Crystal, Symmetry, Case, Method, Remark, Result
a-In–Ga–Zn–O with cation ratio In:Ga:Zn = 4:1:1, -, "O atom (neighbours In at 2.10 Å (which has 5 O), In at 2.12 Å (5 O), In at 2.12 Å (5 O), In at 2.52 Å (6 O); 2.74 Å from the defect) at an O vacancy (charge +2; the missing O was bonded to 3 In and 1 Zn; nearest metals In at 2.3 Å, In at 2.4 Å, In at 2.4 Å, Zn at 2.7 Å and Ga at 3.6 Å)", LAK on r2SCAN geometries, such values missed their lab check; a learned potential made the glass; includes a lasting rearrangement of the glass, ¹⁷O quadrupolar coupling constant C_Q 2.77 MHz; EFG tensor asymmetry 0.81
wurtzite-type Al0.75Sc0.25N containing Hf at 6.25% of cation sites and charge-balancing cation vacancies at 2.08% of cation sites, -, "zero stress, single Al32Sc12Hf3N48 SQS, monodomain state", r2SCAN+rVV10, this method missed its lab check, "piezoelectric strain coefficient d33 20.8 pm/V; piezoelectric strain coefficient d31 -7.3 pm/V; piezoelectric strain coefficient d15 -2.0 pm/V; thin-film piezoelectric coefficient d33,f along c, substrate-clamped 12.39 pm/V"
a bilayer of WSSe (Se-W-S from the bottom) on WSSe (S-W-Se from the bottom) in AbA BcB stacking, -, "sites lettered from the bottom, anions in capitals, in an applied vertical field D/ε0, positive upward, atoms held fixed", r2SCAN+rVV10, not checked against measurements, "α_⊥/(ε_0A) (electronic polarizability normalized by area A, slope of potential step vs. field) 10.61 angstrom"
α-cristobalite SiO2(101) with 4.9 single silanols per nm², -, "O atom (in C8H21HfN2O; bonded to H and Hf; accepting an H bond from O) of the adsorbed product of the step O-Hf(NEt2)3* + H2O → O-Hf(NEt2)2(OH)* + HNEt2 (earlier: Hf(NEt2)4 binds at O-H and loses NEt2 as HNEt2), coverage 0.61 per nm²", r2SCAN+rVV10, the product may have lower forms, "r(O-H) 0.96 angstrom; r(O-Hf) 2.01 angstrom; length of the hydrogen bond accepted from oxygen, measured between H and the acceptor 1.66 angstrom; height above the topmost non-hydrogen atom of the adsorbate-free surface 1.4 angstrom"
breaking of the Si-N bond by HF2⁻(aq) in SiN_x modeled as the cluster Si(NH2)2F-NHSiH3, -, "microsolvated by 4 extra waters, 1 mol/L etchant, associative route", PBE0-D3(BJ)/SMD//B3LYP-D4, this method missed its lab check, free energy of the product complex with respect to the isolated reactants at 25 °C -52.8 kJ mol⁻¹
a-Si3N4 slab terminated by NH2 (4.3 nm⁻²) and NH (4.3 nm⁻²), -, "tricarbonyl(trimethylenemethane)ruthenium adsorbed on a full inhibitor layer of HCOOH (bound by HCOOH + NH2* → CHO2* + NH3; 4.3 per nm²), 1.16 nm² supercell", r2SCAN+rVV10, not checked against measurements; one patch of a glass that a learned potential made; the slab has a lower form, molecular adsorption energy (negative if bound) -0.63 eV
gas-phase dissociation Te(iPr)F → TeF + iPr, -, -, B2GP-PLYP-D3(BJ)//ωB97X-D3(BJ), not checked against measurements, BDE at 0 K 2.14 eV
"diamond(111), with one H on each top C atom", -, "etch step (*C)3CH + H2O(g) → (*C)3C(OH) + H2(g) (H2O replacing H), 0.88 nm² surface cell", rev-vdW-DF2//r2SCAN+rVV10, not checked against measurements, "adsorption energy before reaction (negative if bound) -0.10 eV; energy of reaction between the separated reactants and the separated products 0.81 eV; reaction energy from the separated reactants to the adsorbed products, before desorption 0.75 eV; desorption energy of the volatile product 0.06 eV"
a-InGaZnO4 at a low density of 4.75 g/cm³, -, "Zn atom (neighbours O at 1.84, 1.90 and 1.95 Å; nearest metal In at 2.89 Å; 2.28 Å from the defect) at an O vacancy (charge +2; the missing O was bonded to 1 In, 1 Ga and 1 Zn; nearest metals Zn at 2.3 Å, In at 3.3 Å, Ga at 3.3 Å and In at 3.6 Å)", r2SCAN ΔSCF, "not checked against measurements; a learned potential made the glass; without the cell's charged background, about 0.2 eV higher per unit of positive charge", Zn 2p core-level binding energy shift relative to the Zn average in the defect-free film 0.65 eV
zinc-blende SiGe, -, "interstitial vanadium atom, ordered alloy, total magnetic moment 2 μB for q = +1 and 1 μB for q = 0, metastable configuration for q = +1", HSE06 hybrid DFT, a lower electronic state was found; the spin is unsure; such values missed their lab check, "relaxation energy in charge state +1, from the equilibrium geometry of charge state 0 0.11 eV; Huang–Rhys factor S for relaxation in charge state +1 from the geometry of charge state 0 6.3; effective phonon energy ħΩ in charge state +1, along the +1/0 configuration coordinate 17 meV; relaxation energy in charge state 0, from the equilibrium geometry of charge state +1 0.10 eV; Huang–Rhys factor S for relaxation in charge state 0 from the geometry of charge state +1 5.7; effective phonon energy ħΩ in charge state 0, along the +1/0 configuration coordinate 18 meV"
bixbyite In2O3, Ia-3, "Hf on In's site, on the 24d site with 6 O neighbours at a mean 2.19 Å", r2SCAN with HSE06 band edges + a hydrogenic model with r2SCAN's band mass, "spin-orbit coupling matters here, and is left out; less sure for a partly filled d or f shell; the host's gap may be too narrow; this method missed its lab check", (0/+1) donor level above the valence band 2.58 eV; (0/+1) donor level below the conduction band 0.03 eV
B1 MgO with 8 substitutional Be on the Mg sublattice per 16-formula-unit supercell, -, "one special quasirandom structure, stress-free", DFT-LDA, not checked against measurements; the rock-salt cell is probably only metastable, E − [0.5 E(rs-MgO) + 0.5 E(wz-BeO)] 489.4 meV per formula unit
a shorted capacitor of polar (Pca21) Hf0.5Zr0.5O2 (001) between B-ended ZrB2(0001) electrodes, -, "8 cation planes thick, ordered alloy, AlB2-type ZrB2 strained to fit the film, abrupt single-domain model, polarization counted from cubic fluorite, planes counted from the interface that the polarization points away from", r2SCAN+rVV10, not checked against measurements, mean net Bader charge on the cations of cation layer 1 2.54 e; mean net Bader charge on the cations of cation layer 2 2.67 e; mean net Bader charge on the cations of cation layer 3 2.67 e; mean net Bader charge on the cations of cation layer 4 2.67 e; mean net Bader charge on the cations of cation layer 5 2.67 e; mean net Bader charge on the cations of cation layer 6 2.67 e
monoclinic HfO2(010) between Pt(111) electrodes, -, model's only Hf atom bonded to four O and two Pt in the monoclinic HfO2(010) in a stack, PBEsol on r2SCAN geometries, atoms' shifts narrowly missed their lab check; one small model of the interface; the shift's zero is unsure by a few tenths of an eV; the frozen core made Hf's shifts 21% too large in test molecules, initial-state Hf 4f binding-energy shift (relative to the mean line 3 to 5.5 Å from the metal in the monoclinic HfO2(010)) 0.26 eV
hydrolysis of Si(OSiH3)(OH)2–OSiH3 (a cluster mimicking SiO2) at the Si–O bond promoted by H3PO4(aq), -, "microsolvated by 3 extra waters, 1 mol/L etchant, associative route", ωB97M-V/SMD//B3LYP-D4, this method missed its lab check, ΔE‡_elec(gas) contribution to ΔG‡ (25 °C) -55.7 kJ mol⁻¹; contribution of implicit solvation to the free energy of activation at 25 °C 62.2 kJ mol⁻¹; zero-point component ΔE_ZPE of the Gibbs activation energy at 25 °C 14.5 kJ mol⁻¹; thermal enthalpy contribution to the Gibbs free energy of activation at 25 °C -7.1 kJ mol⁻¹; contribution of the entropy of activation to ΔG‡ at 25 °C (−TΔS‡) 73.7 kJ mol⁻¹
sphalerite-structure Al0.67Sc0.33N:B (16.7 at.% of cations), -, "stress-free, Al24Sc16B8N48 SQS supercell, one configuration", r2SCAN+rVV10, -, volume per cation 22.13 Å3
gaseous TiF4(NH3), -, -, PBE0-D3(BJ), -, Ti-F internuclear separation (center-ligand) 1.759 angstrom; Ti-N internuclear separation (center-ligand) 2.300 angstrom; intrinsic atomic orbital partial charge on the central titanium 1.76 e; QTAIM atomic charge q(Ti) at the central atom 2.49 e
bond scission of adsorbed CHNH that gives HCN* and H* on tungsten (110), -, -, r2SCAN+rVV10//rev-vdW-DF2, not checked against measurements, reaction energy with each species adsorbed separately -0.91 eV
clean Ru(0001), -, "reaction Ru(tmm)(CO)3 → Ru(tmm)(CO)2* + CO* (Ru(tmm)(CO)3 = tricarbonyl(trimethylenemethane)ruthenium) at a full inhibitor layer of 3-hexyne (bound by hexyne → C6H9* + ½ H2; 3.2 per nm²), less one molecule per cell,, cell footprint 1.57 nm², gas pressure set to 10 Pa", transition-state theory on r2SCAN+rVV10, "not checked against measurements; from a constrained structure, not a true saddle; the inhibitors move aside, over an unknown barrier; the top may be a constrained point on the way into the layer; with estimated vibrations", "Arrhenius parameter E_a for the rate constant from the adsorbed state at 250 °C 1.08 eV; log10(A / s⁻¹) for the reaction from the adsorbed state at 250 °C 12.8; common logarithm of the forward reaction rate coefficient (per second, from the adsorbed state) at 250 °C 2.4; log10 of the rate constant of the reverse reaction in s⁻¹ at 250 °C -14.7; log10 of the reaction probability per surface collision at 250 °C -10.9"
one W atom filling a single Ti vacancy 4.0 Å beneath the Al-terminated (110) facet of Al3Ti, -, -, rev-vdW-DF2, -, height h of W above the top atoms of the bare surface -4.05 angstrom; W displacement from the ideal lattice site 0.02 angstrom; shortest W–Al distance 2.68 angstrom; Bader effective charge of W -2.37 e; Δr_max (host atoms) 0.09 angstrom
"AlN(10-10) fully covered with Al-OH and N-H groups (one OH per top Al, one H per top N)", -, "surface O atom (bonded to Al, and to Hf of the adsorbate; accepting an H bond from N; level with the adsorbate-free surface's top heavy atom) beside the adsorbed product of the step O-H* + Hf(NMe2)4 → O-Hf(NMe2)3* + HNMe2, coverage = 1.08/nm2", r2SCAN on r2SCAN+rVV10 geometries, "the surface is metastable, as it has a lower form; the product may have lower forms", "net Bader charge of the oxygen atom in the ground state -1.47 e; Bader charge on O in the core-hole state, including the charge of the hole -0.85 e"
amorphous In-Zn-O with In:Zn = 1:3, -, "O atom (bonded to 2 In and 2 Zn; 3.56 Å from the defect) at interstitial H (charge -1; as a hydroxyl; nearest metals Zn at 2.2 Å, Zn at 2.3 Å, Zn at 2.4 Å, Zn at 2.6 Å and In at 2.8 Å)", LAK on r2SCAN geometries, "such values missed their lab check; a learned potential made the glass; it may ionize in a larger cell; metals trap two of the electrons, and in HSE06 such forms are almost never as stable as charge +1", ¹⁷O quadrupolar coupling constant C_Q 2.33 MHz
amorphous In-Ga oxide (In:Ga = 1:1), -, "H atom (neighbours Ga at 1.71 Å (which has 4 O), In at 1.98 Å (5 O); nearest O at 2.35 and 2.47 Å) at interstitial H (charge -1; as H on metal; nearest metals Ga at 1.7 Å, In at 2.0 Å, Ga at 3.3 Å, In at 3.3 Å and In at 3.4 Å)", HSE06 on r2SCAN geometries, "such values missed their lab check, which had only other elements; a learned potential made the glass; usually not the lowest form at this charge", ²H C_Q 0.071 MHz; EFG tensor asymmetry 0.12
pair of neutral Ru and Sn atoms in vacuum, -, most stable electronic state found within the spin-unrestricted approach, scalar-relativistic Hartree-Fock, unlike r2SCAN's, N↑ − N↓ at 2 Å separation 0.00; N↑ − N↓ at 2.2 Å separation 0.00
an N dangling bond (backed by three Ga) near the interface of Al2O3 on GaN(0001), -, "1.1 Å into the GaN from interface 2, the N face, (000-1), of GaN against Al2O3, total charge 0, reaction: N• + H2 → N-H + H", HSE06 hybrid DFT, "one path at one site in one model; the released atom ends up bonded, not free; a doubtful saddle; no saddle lies above both ends; not checked against measurements", reverse barrier 0.84 eV
cleavage of the InFCl–Cl bond in gas-phase InFCl2, -, -, B2GP-PLYP-D3(BJ)//ωB97X-D3(BJ), not checked against measurements, BDE at 0 K 3.57 eV
"Cu(100), with half a layer of Cl in fourfold hollows (c(2×2))", -, "reaction H2 → H* + H* (on the surface's metal atoms), 1.01 nm² cell", rev-vdW-DF2//r2SCAN+rVV10, r2SCAN+rVV10 missed its lab check on barriers, transition-state energy relative to the adsorbed state 1.70 eV; apparent activation energy relative to the separated reactants 1.65 eV
CH4 on bare alpha-Al2O3(0001), -, "molecular adsorption, coverage 0.73 nm⁻²", HSE06-D3//r2SCAN+rVV10, -, "adsorption energy, negative when adsorption is favourable -0.40 eV"
(0 1 -1)/(-4 5 -1) asymmetric tilt grain boundary with a 49.1° misorientation about [111] in fcc Ir, -, -, DFT (PBEsol), not checked against measurements, grain boundary energy per unit area 1.91 J m-2
Rh(C2H5)F5(ads) → RhF5(ads) + C2H5(ads) on Rh(111), -, -, harmonic transition-state theory on RPBE//rev-vdW-DF2, a much lower path may exist, "log10 of the forward rate constant in s⁻¹ at 200 °C -5.6; log10 of the forward rate constant in s⁻¹ at 300 °C -2.5; log10 of the forward rate constant in s⁻¹ at 400 °C -0.3; common logarithm of the rate constant of the back reaction in s⁻¹ per site, at 300 °C and unit coverages -1.7"
"aqueous conversion of [Sr(C3H2O4)(H2O)6] (square antiprismatic, singlet, ligand bound by 2 carboxyl O) to [Sr(C3H2O4)(H2O)7] (square antiprismatic, singlet, ligand bound by 1 carboxyl O)", -, "balanced by liquid water; ligand, in any protonation state: malonate", LC-ωPBE-D3(BJ)/SMD//B3LYP-D4 with no outer waters, not checked against measurements, standard Gibbs energy change at 25 °C 3.9 kJ mol⁻¹
amorphous WO3 with 4.1 OH per nm² (a model of tungsten's native oxide), -, "reaction OH* + BuSH → SBu* + H2O (BuSH = butanethiol), 1.46 nm² cell", optB88-vdW//r2SCAN+rVV10, "r2SCAN+rVV10 missed its lab check on barriers; from a constrained structure, not a true saddle; one patch of a glass that a learned potential made", transition-state energy relative to the adsorbed state 1.35 eV; apparent activation energy relative to the separated reactants 0.33 eV